Calculated properties

transition-state theory on optB88-vdW//r²SCAN+rVV10 predicts that the reaction [C4H9O3P]H* + HfCp2Me2 → [C4H9O3P]Hf(C5H5)2Me* + CH4 (HfCp2Me2 = bis(cyclopentadienyl)dimethylhafnium) at a full inhibitor layer of butylphosphonic acid (bound by BuPO3H2 → PC4H10O3* + ½ H2; 5.4 per nm²), less one molecule per cell, on bare tungsten(110) (1.48 nm² slab cell, gas phase at 10 Pa) (remark: not checked against measurements; its electronic state is in doubt; the reference layer relaxed to a lower form; with estimated vibrations) has a log10 of the net rate per site in s⁻¹, ignoring competing reactions (150 °C) of -16.2, a log10 of the net rate per site in s⁻¹, ignoring competing reactions (250 °C) of -13.8 and a log10 of the net rate per site in s⁻¹, ignoring competing reactions (350 °C) of -12.2.
HSE06 ΔSCF on r²SCAN+rVV10 geometries gives hydroxylated tetragonal SrTiO3(001), SrO-ended, with 3.3 OH that bridge two Sr and 3.3 lattice OH per nm² (remark: its lab check passed, but had no case like this; the real surface's full reconstruction is left out; the surface is metastable, as it has a lower form) a core-level O 1s binding energy (interior line, about 5 Å deep, from the vacuum level, calibrated to one measured line) of 532.50 eV.
transition-state theory with Eckart tunneling on ωB97M-V//ωB97X-D3(BJ) predicts that the gas-phase insertion SiCl4 + SiF2 → SiCl3SiClF2 (remark: this method missed its lab check on rates; may be far slower at low pressure) has a log10 of the reaction probability per collision (100 °C, high-pressure limit) of -15.9, a log10 of the reaction probability per collision (200 °C, high-pressure limit) of -13.6, a log10 of the reaction probability per collision (300 °C, high-pressure limit) of -12.1 and a log10 of the reaction probability per collision (400 °C, high-pressure limit) of -11.0.
rev-vdW-DF2 predicts that the dissociation of Al(Me-amd)Cl* into Al(Me-amd)* and Cl* on Al/Rh-terminated RhAl(110) (Me-amd: N,N'-dimethylacetamidinate) (remark: this method puts whole depositions too far uphill) has a reaction energy (each species adsorbed separately) of 0.07 eV.